gas-phase ligand-exchange reaction MoH(O)2Br + BH3 → MoH2(O)2 + BH2Br by ωB97X-D3(BJ) -> molar reaction entropy ΔrS at T = 298 K and p = 1 bar 6.3 J/(mol K), zero-point energy correction to the reaction enthalpy 0.6 kJ/mol
gas-phase reaction of CpNi(allyl) with SiCl(CH3)3 to give CpNiCl and Si(CH2CHCH2)(CH3)3 by ωB97X-D3(BJ) -> molar reaction entropy ΔrS at T = 298 K and p = 1 bar 34.4 J/(mol K), zero-point energy correction to the reaction enthalpy -3.0 kJ/mol
gas-phase reaction PtCl2(CO)2 + HBr → PtBrCl(CO)2 + HCl by ωB97X-D3(BJ) -> molar reaction entropy ΔrS at T = 298 K and p = 1 bar 3.7 J/(mol K), zero-point energy correction to the reaction enthalpy 0.5 kJ/mol
gas-phase reaction Mo(NH2)2F4 + NH3 → Mo(NH2)3F3 + HF by ωB97X-D3(BJ) -> molar reaction entropy ΔrS at T = 298 K and p = 1 bar -18.1 J/(mol K), zero-point energy correction to the reaction enthalpy -1.2 kJ/mol